the aqueous cleavage of the Hf-O bond of Hf(OH)3-OHf(OH)3 (a cluster model of HfO2) by two HF, 3 further explicit waters, etchant at 1 mol/L, its parts already together, a path on which the metal first binds the new group
functional: ωB97M-V/SMD//B3LYP-D4
remark: this method missed its lab check; the metal has fewer neighbors than in many solids, so may react far more easily than its film; the metal may hold too few waters; ωB97M-V's barriers on metals are below measured ones; forms with a further bridge, which can be much lower, were left out
gas-phase electronic part of the Gibbs energy barrier at 25 °C: 81.1 kJ/mol
continuum solvation part of the Gibbs energy barrier at 25 °C: -13.1 kJ/mol
zero-point part of the Gibbs energy barrier at 25 °C: -10.2 kJ/mol
thermal enthalpy part of the Gibbs energy barrier at 25 °C: -3.9 kJ/mol
entropic (-TΔS) part of the Gibbs energy barrier at 25 °C: 7.3 kJ/mol